When the metathesis reaction RhCl(CO)2 + SiH(CH3)3 → RhH(CO)2 + SiCl(CH3)3 in the gas phase is calculated with transition-state theory with Eckart tunneling on ωB97M-V//ωB97X-D3(BJ) (remark: not checked against measurements; overstated, as the saddle lies below the reactants), the log₁₀ of the second-order rate constant (cm³ molecule⁻¹ s⁻¹) in the infinite-pressure limit at 100 °C is -9.5, the log₁₀ of the second-order rate constant (cm³ molecule⁻¹ s⁻¹) in the infinite-pressure limit at 200 °C is -9.8, the log₁₀ of the second-order rate constant (cm³ molecule⁻¹ s⁻¹) in the infinite-pressure limit at 300 °C is -10.5 and the log₁₀ of the second-order rate constant (cm³ molecule⁻¹ s⁻¹) in the infinite-pressure limit at 400 °C is -11.1.